| Formula | Symmetry | Functional | Formation energy [eV per atom] |
|---|---|---|---|
| ordered GaSb0.5PAs0.5 | No. 25 | PBEsol | 0.02 |